{"formula": "Be2CuAlTe4", "sg": "I-42m, No. 121", "xc": "vdW-DF2", "average volume per atom [A^3/atom]": 27}